DFT results

face-centered cubic iridium, substitutional P (P_Ir) by r²SCAN (remark: the same calculation in PBEsol missed its lab check) => lowest eigenvalue of the elastic dipole tensor (positive for lattice expansion) -1.2 eV, second-largest principal component of the elastic dipole tensor (positive if the defect expands the lattice) -1.2 eV, maximum eigenvalue of the elastic dipole tensor P_ij (positive = expansive) 2.5 eV
gas-phase dissociative electron attachment e⁻ + Hf(NMe2)3(OEt) → Hf(NMe2)3 + OEt⁻ by B2GP-PLYP-D3(BJ)//ωB97X-D3(BJ) (remark: not checked against measurements) => thermodynamic threshold energy at 0 K 3.76 eV
S–As pair (neutral atoms, isolated), lowest state found, referenced to the free atoms by scalar-relativistic r2SCAN (remark: not checked against measurements) => pair interaction energy at an interatomic distance of 0.5 Å 1051.7 eV, pair interaction energy at an interatomic distance of 0.6 Å 580.5 eV, pair interaction energy at an interatomic distance of 0.7 Å 334.8 eV, pair interaction energy at an interatomic distance of 0.8 Å 206.4 eV, pair interaction energy at an interatomic distance of 0.9 Å 133.3 eV, pair interaction energy at an interatomic distance of 1 Å 87.68 eV
ZrMoP (space group No. 189), r2SCAN lattice parameters and atomic positions by r2SCAN+SOC => v_F (Fermi-surface average) 3.16 ×10⁵ m/s
wet-etch step in which aqueous HF2⁻ breaks the Ge-Si bond of the SiGe cluster model GeH(GeH3)(SiH3)-SiH3, direct reaction in 1 M etchant without forming an adduct, 3 extra explicit solvent waters by ωB97M-V/SMD//B3LYP-D4 (remark: this method missed its lab check) => ΔE_elec of the reactant complex vs. separated reactants -24.3 kJ/mol, electronic energy of the transition state relative to the separated reactants (Si-F forms, Ge-F forms, Ge-Si breaks and H transfer) 125.9 kJ/mol, E_el(product complex) − E_el(separated reactants) -24.7 kJ/mol
near-interfacial V_O defect with one S atom added, a-Al2O3 on a-InGa3Zn2O8, in the amorphous Al2O3, 0.7 Å away from interface 1 by HSE (remark: one site in one model; its depth differs with its charge; this method missed its lab check) => isotropic 33S hyperfine splitting constant of the atom bearing the most spin density, in the +3 charge state 22.5 MHz
dissociative ionization of gas-phase SeO2F by electron impact to give SeOF⁺ + O + 2e⁻ by PBE0-D3(BJ)//ωB97X-D3(BJ) (remark: not checked against measurements) => thermodynamic threshold energy at 0 K 12.46 eV
a-Al2O3 (7.2 OH/nm²), reaction O-[C3H7Cl2Si]* + MoO2Cl2 → O-MoOCl2(O[C3H7Cl2Si])* at a full inhibitor layer of trichloro(propyl)silane (bound by Si(nPr)Cl3 + H* → SiC3H7Cl2* + HCl; 2.7 per nm²), less one molecule per cell,, in-plane cell area 1.11 nm², pressure of the gas 10 Pa by transition-state theory on ωB97M-V//r2SCAN+rVV10 (remark: not checked against measurements; from a constrained structure, not a true saddle; one patch of a glass that a learned potential made; the product can fall back, so it assumes a further step that takes 1 s; the slab has a lower form; with estimated vibrations) => base-10 logarithm of the per-site net rate in s⁻¹ at 250 °C, assuming no competing reactions -5.8, base-10 logarithm of the per-site net rate in s⁻¹ at 400 °C, assuming no competing reactions -7.7, base-10 logarithm of the per-site net rate in s⁻¹ at 550 °C, assuming no competing reactions -8.9
OH-terminated m-ZrO2(-111) (4.5 bridging OH nm⁻²), Cl atom (in Cl3Si; bonded to Si) of the adsorbed product of the step O-H* + SiCl4 → O-SiCl3* + HCl, adsorbed at an areal density of 0.75/nm² by HSE06 ΔSCF on r2SCAN+rVV10 geometries (remark: its lab check passed, but had no case like this; the product may have lower forms) => E_B(Cl 2p3/2) (adsorbate-free surface E_vac = 0, calibrated to one experimental line) 205.06 eV
Ru(0001)-(2×2) with 0.25 ML of O in hcp sites, surface Ru atom (bonded to 9 Ru, and to C of the adsorbate; 1.2 Å below the adsorbate-free surface's top heavy atom) beside intact adsorbed hexafluorobutadiene, adsorbed at an areal density of 0.99/nm² by r2SCAN on r2SCAN+rVV10 geometries (remark: at best metastable, as a reacted form is lower; a bond of the surface opens) => initial-state Bader charge of Ru (no core hole) 0.12 e, QTAIM charge of Ru in the presence of the core hole, including the hole's charge -0.21 e
the reaction SiH2Cl* → SiHCl* + H* on Mo(111) by optB88-vdW//rev-vdW-DF2 (remark: the same calculation in rev-vdW-DF2 missed its lab check; only an estimate, as no saddle converged; a reactant or product has no intact minimum; further bonds break past the saddle) => barrier height from the adsorbed reactant to the transition state 0.23 eV
acac* → CH3C(O)CC(CH3)O* + H* on Al/Ni-terminated NiAl(110), acac: acetylacetonate by rev-vdW-DF2 => transition-state C–H bond length for the bond being broken 1.59 Å, magnitude of the imaginary vibrational wavenumber at the saddle point, slab kept rigid 882 cm⁻¹, net Bader charge of the adsorbate at the transition state -1.36 e, E_ZPE(TS) − E_ZPE(IS) -0.14 eV
low-density a-InGaZnO4 model with ρ = 5.24 g·cm⁻³, In atom (bonded to 5 O; 3.77 Å from the defect) at an O vacancy holding one H (charge +1; as H on metal; the missing O was bonded to 1 In, 1 Ga and 1 Zn; nearest metals Ga at 1.6 Å, Zn at 2.1 Å, In at 2.5 Å, Zn at 3.0 Å and In at 3.6 Å) by r²SCAN (remark: such values missed their lab check, which had only other elements; a learned potential made the glass) => ¹¹⁵In nuclear quadrupole coupling constant (C_Q) 198 MHz, electric field gradient asymmetry parameter 0.88
second transition state in the aqueous oxidation of the Ge-Ge bond of GeF3-GeH3 (a cluster model of germanium) by HO2⁻, 3 further explicit waters, etchant at 1 mol/L, multistep oxidation; at this point: Ge-O forms by ωB97M-V/SMD//B3LYP-D4 => Ge–Ge(leaving group) Wiberg bond index 0.89, net atomic charge of the germanium centre from intrinsic atomic orbitals 1.43 e, IAO charge q(Ge) of the leaving atom 0.26 e, Ge-O WBO (bond being formed) 0.09
HCl on fluorinated rutile TiO2(110) (5.2 terminal F and 5.2 bridging F per nm²), molecular adsorption, coverage 0.87 nm⁻² by r2SCAN+rVV10 (remark: the surface is metastable, as it has a lower form) => Cl-H(ads)···F hydrogen bond length (shortest, H···F) 2.10 Å, largest change in chlorine-hydrogen bond length on adsorption 0.006 Å
gallium mononitride (space group No. 186), wurtzite-type, sheared along [0001] on (10-10) with the remaining stresses relaxed to zero by r²SCAN => true shear stress at a shear strain of 1.4% 1.34 GPa, true shear stress at a shear strain of 3.5% 3.38 GPa, true shear stress at a shear strain of 7% 6.75 GPa, true shear stress at a shear strain of 10.5% 10.1 GPa, true shear stress at a shear strain of 14% 13.4 GPa, true shear stress at a shear strain of 17.5% 16.5 GPa
alpha-trisilicon tetranitride, Ta at an interstitial site (Ta_i) by HSE (remark: a lower state may be missing; spin-orbit coupling matters here, and is left out; less sure for a partly filled d or f shell; the host's gap may be too narrow; this method missed its lab check) => (-2/-1) thermodynamic transition level above the valence band edge 5.19 eV, (-2/-1) thermodynamic transition level below the conduction band edge 0.94 eV
dissociative electron capture by gaseous RhH(PF3)4 to give Rh(PF3)4 + H⁻ by PBE0-D3(BJ)//ωB97X-D3(BJ) (remark: not checked against measurements) => thermodynamic threshold energy at 0 K 2.51 eV
gas-phase dissociation AlMe2(OPh) → AlMe2 + OPh by PBE0-D3(BJ)//ωB97X-D3(BJ) (remark: not checked against measurements) => ΔE_diss(0 K) 4.14 eV
amorphous multicomponent oxide with In, Ga and Zn cations in a mole ratio of 2:1:2, In atom (bonded to 6 O; to 5 O without the defect; 3.02 Å from the defect) at an O vacancy (charge +2; the missing O was bonded to 3 In; nearest metals In at 2.2 Å, In at 2.9 Å, In at 3.0 Å, Zn at 3.1 Å and Ga at 3.6 Å) by r²SCAN (remark: such values missed their lab check, which had only other elements; a learned potential made the glass) => ¹¹⁵In nuclear quadrupole coupling constant (C_Q) -309 MHz, electric field gradient asymmetry parameter 0.57
reactant complex of the gas-phase reaction Hf(N(CH3)2)3Cp + cyclo[NHSiH2NHSiH2] → Hf(cyclo[NSiH2NHSiH2])(N(CH3)2)2Cp + HN(CH3)2, singlet; second reactant: a molecular model of a silazane ring of two Si; surface modeled: silicon nitride by PBE0-D3(BJ)//ωB97X-D3(BJ) (remark: not checked against measurements; a structure keeps a stray imaginary mode) => ΔH_298 with respect to the isolated reactants -47.8 kJ/mol
a free-standing (001) film of 6 cation layers cut from polar orthorhombic (Pca21) Hf0.5Zr0.5O2, polar axis c, Hf and Zr in alternate planes, with 3 H2O taken up on each face and 1 × (H⁺ taken off on the positive face and H⁺ added on the negative face) per 26 Å² cell by r2SCAN+rVV10 (remark: the same calculation in HSE06 missed its lab check; some molecules are loosely bound and turn easily; sensitive to the arrangement of H; the k-mesh can miss a band edge) => ionization energy from the bulk VBM at the positive polar surface 6.35 eV, E_vac − E_VBM(bulk) at the negative polar surface 5.40 eV
gaseous Bi(OH)2, name: dihydroxobismuth by PBE0-D3(BJ)//ωB97X-D3(BJ) (remark: not checked against measurements) => vertical ionization energy 7.90 eV, adiabatic ionization potential 7.52 eV, electron affinity (vertical) 1.01 eV, adiabatic electron affinity 1.29 eV, vertical detachment energy (VDE) of the anion 1.44 eV
Al2O3 on (0001) Al0.25Ga0.75N, O atom (bonded to 3 Al at 1.70 to 2.01 Å; 2.6 Å from the defect's centre; 2.9 Å into the amorphous Al2O3 from the interface at the N face (000-1) of Al0.25Ga0.75N) at an O vacancy (charge 0; 1.1 Å into the amorphous Al2O3 from the interface at the N face (000-1) of Al0.25Ga0.75N) in a stack by PBEsol ΔSCF on HSE06 geometries (remark: atoms' shifts narrowly missed their lab check; one small model of the interface; the glass has partly ordered; atoms move off their sites) => O 1s core-level shift (CLS) referenced to the same atom in the defect-free cell -0.32 eV, initial-state component of the O 1s CLS vs. the same atom in the defect-free cell -0.24 eV, contribution of final-state screening to the oxygen 1s XPS shift compared with the same atom without the defect -0.08 eV
the gas-phase dissociation SiH2FBr⁺ → SiH2Br⁺ + F by ωB97M-V//ωB97X-D3(BJ) (remark: not checked against measurements) => dissociation energy at 0 K 3.45 eV
4H-carborundum, Na-for-Si substitution (Na_Si), 4H structure, k site of the Si sublattice, charge state 0, 2S = 3, n_def = 1e20 cm⁻³ by HSE06 (partly with r2SCAN force constants) + T-matrix and Boltzmann transport (remark: the same calculation in r2SCAN missed its lab check; leaves out scattering by the defect's spin or reorientation; the change in the bonds probably reaches beyond the atoms calculated; from a small supercell, whose images affect the defect strongly) => avg. phonon-defect scattering rate (ΔIFC only, f = 2 THz) 0.81 ns⁻¹, avg. phonon-defect scattering rate (ΔIFC only, f = 3 THz) 5.9 ns⁻¹, avg. phonon-defect scattering rate (ΔIFC only, f = 4 THz) 63 ns⁻¹, avg. phonon-defect scattering rate (ΔIFC only, f = 6 THz) 110 ns⁻¹, avg. phonon-defect scattering rate (ΔIFC only, f = 8 THz) 110 ns⁻¹, avg. phonon-defect scattering rate (ΔIFC only, f = 12 THz) 120 ns⁻¹
La3HfBi5 (space group No. 193), r2SCAN lattice parameters and atomic positions by PBEsol + Boltzmann transport with a constant mean free path (remark: the same calculation in r2SCAN missed its lab check; without dispersion, so weakly bound layers or chains may lie too far apart; so anisotropic that a polycrystal's value can lie far from the mean) => ordinary low-field Hall coefficient R_H for B ∥ a at 295 K (negative for electrons) 10.2 ×10⁻¹⁰ m³/C, low-field ordinary Hall coefficient R_H at 295 K for B ∥ c -43.7 ×10⁻¹⁰ m³/C, direction-averaged ordinary low-field Hall coefficient R_H at 295 K (negative for electrons) -7.79 ×10⁻¹⁰ m³/C
gas-phase reaction AlMe(NMe2)2 → AlMe(NMe2) + NMe2 by PBE0-D3(BJ) (remark: not checked against measurements) => bond dissociation enthalpy (BDE) at 298 K 359.5 kJ/mol, ΔS(298 K, 1 bar) for the reaction 186 J/(mol K)
dissociation of adsorbed MoCl5 into MoCl4* and Cl* on Si-terminated Mo5Si3(110) by harmonic transition-state theory on r2SCAN+rVV10//rev-vdW-DF2 (remark: the same calculation in rev-vdW-DF2 missed its lab check on barriers; it probably has a faster way to split) => decadic logarithm of the forward rate coefficient in s⁻¹ at 200 °C 11.5, decadic logarithm of the forward rate coefficient in s⁻¹ at 300 °C 11.8, decadic logarithm of the forward rate coefficient in s⁻¹ at 400 °C 12.0, common logarithm of the reaction probability per molecule striking the surface from the gas at 300 °C 0.0
polar o-Hf0.5Zr0.5O2 with 6.25% of the cations replaced by Al and 1.56% of the O sites left vacant as compensation, (111) epitaxial film, +2% biaxial strain, alloy modeled by one Hf15Zr15Al2O63 SQS, polarization reversal of 32 formula units along the lowest path found without constraints by r2SCAN+rVV10 => average volume per cation in the transition-state structure 33.93 Å3, calculated electronic band gap (at the transition state) 4.0 eV
zinc-blende indium monophosphide, O-N pair (O_P–N_P), charge 0, Cs symmetry, local vibrational mode: the highest of 6 by r²SCAN => harm. freq. 448 cm⁻¹, harmonic vibrational frequency (64-site supercell, single k-point) 451 cm⁻¹, ν̃_harm (¹⁴N → ¹⁵N at the defect's N) 434 cm⁻¹
(0001)-cut slab of B4 (wurtzite, P63mc) AlN with 10 cationic layers and vacuum on both sides, 2×2 lateral supercell (A = 33 Å²), F⁻ anions added on the positive polar face and H⁺ cations on the negative one, 3 per face by r2SCAN+rVV10 (remark: not checked against measurements) => mean QTAIM charge of the cations in cation plane 7 from the surface at the positive end of the polarization 2.41 e, mean QTAIM charge of the cations in cation plane 8 from the surface at the positive end of the polarization 2.41 e, mean QTAIM charge of the cations in cation plane 9 from the surface at the positive end of the polarization 2.41 e, mean QTAIM charge of the cations in cation plane 10 from the surface at the positive end of the polarization 2.41 e